Computed values

According to TM, ordered Ta1.5Nb2.5N3 [Amm2] (remark: doubtful: it includes the strain energy of another functional's geometry) has a ΔE_f of -1.08 eV atom⁻¹.
At the r2SCAN meta-GGA level, Ge9C [Cm] shows a ΔE_f of 0.21 eV atom⁻¹.
According to GGA-PBEsol, Ti3VC2P2 [P3m1] has a ΔE_f of -1.04 eV atom⁻¹.
According to rev-vdW-DF2, Zr2O2TeS [Cm] has a ΔE_f of -2.31 eV atom⁻¹.